Simulation summary

beta-silicon nitride, Nb_Si, charge +1, no free-carrier scattering, 1e20 defects/cm³; PBEsol (partly with r²SCAN force constants) + T-matrix and Boltzmann transport (remark: the same calculation in r2SCAN missed its lab check on dopants that give free carriers; the defect's scattering is probably a little low; may not be converged in the phonon mesh; this method makes the pure crystal's conductivity far too high); κ_lat perpendicular to c at 300 K: 49.5 W m-1 K-1; lattice thermal conductivity along the c axis at 300 K: 93.2 W m-1 K-1
wurtzite gallium nitride, As_N, neutral, 1e20 defects/cm³; r²SCAN + T-matrix and Boltzmann transport (remark: this method missed its lab check); κ_lat perpendicular to c at 300 K: 125 W m-1 K-1; lattice thermal conductivity along the c axis at 300 K: 128 W m-1 K-1
beta-gallium oxide [C2/m], Y_Ga, octahedral Ga site, neutral, 1e20 defects/cm³, axes b < c < a; HSE06 (partly with r²SCAN force constants) + T-matrix and Boltzmann transport (remark: the same calculation in r2SCAN missed its lab check); a-axis phonon thermal conductivity at 300 K: 10.7 W m-1 K-1; κL along b at 300 K: 17.0 W m-1 K-1; lattice thermal conductivity κL along c* at 300 K: 14.0 W m-1 K-1
rhombohedral indium gallium zinc oxide (ZnInGaO₄) [R3m], Nb_Ga, ordered model, charge +2, no free-carrier scattering, 1e20 defects/cm³; PBEsol (partly with r²SCAN force constants) + T-matrix and Boltzmann transport (remark: the same calculation in r2SCAN missed its lab check on dopants that give free carriers; the defect's scattering is probably a little low; the real, disordered material conducts heat much less well); κ_lat perpendicular to c at 300 K: 22.5 W m-1 K-1; lattice thermal conductivity along the c axis at 300 K: 17.4 W m-1 K-1
ZB gallium arsenide, Cr_Ga, charge -1, 4 unpaired electrons, no free-carrier scattering, 1e20 defects/cm³; HSE06 (partly with r²SCAN force constants) + T-matrix and Boltzmann transport (remark: the same calculation in r2SCAN missed its lab check on dopants that give free carriers; leaves out scattering by the defect's spin or reorientation; rough, as its electronic state depends on the k-points); κ_lat at 300 K with the defects modeled as pure mass disorder: 44.7 W m-1 K-1
4H-silicon carbide, F_C, 4H polytype, hexagonal (h) C site, charge -1, F relaxed off the site, no free-carrier scattering, 1e20 defects/cm³, averaged over directions; PBEsol (partly with r²SCAN force constants) + T-matrix and Boltzmann transport (remark: the same calculation in r2SCAN missed its lab check on dopants that give free carriers; the defect's scattering is probably a little low; from a small supercell, whose images affect the defect strongly); lattice thermal conductivity (T = 300 K, boundary mean free path Λb = 20 nm): 22.1 W m-1 K-1; lattice thermal conductivity (T = 300 K, boundary mean free path Λb = 100 nm): 41.6 W m-1 K-1; lattice thermal conductivity (T = 300 K, boundary mean free path Λb = 1000 nm): 67.4 W m-1 K-1
zinc-blende BP [F-43m], Zr on B's site, charge +1, Zr relaxed off the site, no free-carrier scattering, 1e20 defects/cm³; HSE06 (partly with r²SCAN force constants) + T-matrix and Boltzmann transport (remark: the same calculation in r2SCAN missed its lab check on dopants that give free carriers; from a small supercell, whose images affect the defect strongly); lattice thermal conductivity (T = 300 K, boundary mean free path Λb = 20 nm): 24.2 W m-1 K-1; lattice thermal conductivity (T = 300 K, boundary mean free path Λb = 100 nm): 47.2 W m-1 K-1; lattice thermal conductivity (T = 300 K, boundary mean free path Λb = 1000 nm): 71.7 W m-1 K-1
zinc blende indium phosphide, C_P, charge -1, no free-carrier scattering, 1e20 defects/cm³; PBEsol (partly with r²SCAN force constants) + T-matrix and Boltzmann transport (remark: the same calculation in r2SCAN missed its lab check on dopants that give free carriers; the defect's scattering is probably a little low); phonon thermal conductivity at 300 K with defect-induced force-constant changes but no mass difference: 33.5 W m-1 K-1
zinc blende aluminum arsenide [F4̄3m], W_Al, charge +1, 2 unpaired electrons, no free-carrier scattering, 1e20 defects/cm³; HSE06 (partly with r²SCAN force constants) + T-matrix and Boltzmann transport (remark: the same calculation in r2SCAN missed its lab check on dopants that give free carriers; leaves out scattering by the defect's spin or reorientation); κ_lat at 300 K with the defects modeled as pure mass disorder: 32.5 W m-1 K-1
wurtzite AlN [P63mc], interstitial Ta, charge +5, no free-carrier scattering, 1e20 defects/cm³; r²SCAN + T-matrix and Boltzmann transport (remark: this method missed its lab check on dopants that give free carriers; the defect's scattering is probably a little low); κ_lat perpendicular to c at 300 K: 72.6 W m-1 K-1; lattice thermal conductivity along the c axis at 300 K: 68.1 W m-1 K-1
wurtzite indium nitride, Ga_In, neutral, 1e20 defects/cm³, averaged over directions; HSE06 (partly with r²SCAN force constants) + T-matrix and Boltzmann transport (remark: the same calculation in r2SCAN missed its lab check); lattice thermal conductivity (T = 300 K, boundary mean free path Λb = 20 nm): 11.2 W m-1 K-1; lattice thermal conductivity (T = 300 K, boundary mean free path Λb = 100 nm): 25.9 W m-1 K-1; lattice thermal conductivity (T = 300 K, boundary mean free path Λb = 1000 nm): 52.3 W m-1 K-1
zinc blende indium arsenide [F4̄3m], P_As, neutral; r²SCAN + T-matrix and Boltzmann transport (remark: this method missed its lab check; the host's gap nearly or wholly closes in this functional); κL at 300 K with 1 × 10¹⁷ defects/cm³: 24.2 W m-1 K-1; lattice thermal conductivity at 300 K for a defect concentration of 1 × 10¹⁸ cm⁻³: 24.1 W m-1 K-1; lattice thermal conductivity (LTC) with 1 × 10^19 defects/cm^3 at T = 300 K: 23.9 W m-1 K-1; lattice thermal conductivity at 300 K for a defect concentration of 1 × 10²⁰ cm⁻³: 21.9 W m-1 K-1; phononic thermal conductivity at 300 K with 1 × 10²¹ defects per cubic centimetre: 14.7 W m-1 K-1